Computed values

LaFeSi2 (100) surface (space group Cmcm), 6.2 Å film by optB88-vdW => net magnetization 0.48 μ_B/atom
YNpSb2 (space group P4/mmm) by HSE => net magnetization 0.99 μ_B/atom
CdCo2F6 (space group P-31m), (10-10) surface, 13.4 Å film by HISS => net magnetization 0.67 μ_B/atom
SrScHfPt2, (100)-oriented film, about 9 Å thick, with Ni for the outermost Pt by r²SCAN => net magnetization 0.10 μ_B/atom
FeCr2Se4 (010) surface (space group C2/m), 7.2 Å film by r²SCAN => net magnetization 1.43 μ_B/atom
Sc4Ru3Fe (space group I4/mmm) by r²SCAN => net magnetization 0.30 μ_B/atom
Ir2CoZn (space group P4mm), (110) surface, 5.7 Å film by r²SCAN => net magnetization 0.55 μ_B/atom
TbNi2B2C (100) surface (space group I4/mmm), 5.2 Å film by GGA-PBEsol => net magnetization 0.99 μ_B/atom
ordered Hf0.5Zr0.5TiMnRu (space group P-4m2) by WC => net magnetization 0.06 μ_B/atom
MnNi5AlGa (space group Fmm2) by DFT-LDA => net magnetization 0.49 μ_B/atom
Nb2Co7, (001)-oriented film, about 12 Å thick, with Cu for the outermost Co by HSE => net magnetization 0.87 μ_B/atom
Rh3Ni4 (001) surface (space group I4/mmm), 12.2 Å film by DFT-LDA => net magnetization 0.52 μ_B/atom
fergusonite DyNbO4 by HSE => net magnetization 0.83 μ_B/atom
Sr3HfRu2O9 (space group P-3m1) by GGA-PBEsol => net magnetization 0.26 μ_B/atom
Fe4ZnGa (110) surface (space group C2/m), 3.5 Å film by HSE => net magnetization 2.13 μ_B/atom
CrFeSi (110) surface (space group F-43m), 5.6 Å film by GGA-PBEsol (remark: doubtful) => net magnetization 0.48 μ_B/atom
CuGeO3 (space group P21/c) by HSE (remark: doubtful: two programs disagree under PBEsol) => net magnetization 0.20 μ_B/atom
MnCo3Ga2 (space group P4/mmm) by DFT-LDA => net magnetization 0.72 μ_B/atom
NiVO4 (space group C2/c) by r²SCAN => net magnetization 0.17 μ_B/atom
FeCoNi2 (11-20) surface (space group P-3m1), 4.9 Å film by HSE => net magnetization 1.75 μ_B/atom
MoGaO4 (110) surface (space group I4_1md), 4.6 Å film by GGA-PBEsol => net magnetization 0.17 μ_B/atom
Np2Rh2In (100) surface (space group P4/mbm), 3.7 Å film by DFT-LDA => net magnetization 1.55 μ_B/atom
IrNi5 (space group Cm), (010) surface, 6.4 Å film by HSE => net magnetization 0.91 μ_B/atom
RhMnSe4 (space group P2/m) by rev-vdW-DF2 => net magnetization 0.46 μ_B/atom
CrAsTe (space group Pca21), (100) surface, 12.6 Å film by HSE12 => net magnetization 1.00 μ_B/atom
PuOI (space group P4/nmm), nanosheet, 2 layers by rev-vdW-DF2+SOC => net magnetization 1.55 μ_B/atom
K2Ni3S4 (space group Fddd), (010) surface, 5.0 Å film by EV93 => net magnetization 0.22 μ_B/atom
FeBiO4 (space group Cmmm) by DFT-LDA => net magnetization 0.68 μ_B/atom
Ta2Nb2CrN5 (110) surface (space group I4mm), 8.6 Å film by r²SCAN (remark: not the ground state) => net magnetization 0.27 μ_B/atom
Mn2FeCo (100) surface (space group I-4m2), 5.2 Å film by GGA-PBEsol (remark: doubtful) => net magnetization 1.43 μ_B/atom
UNi2P2 (space group I4/mmm) by DFT-LDA => net magnetization 0.26 μ_B/atom
Cs2RbFeF6 (110) surface (space group Fm-3m), 6.5 Å film by DFT-LDA => net magnetization 0.50 μ_B/atom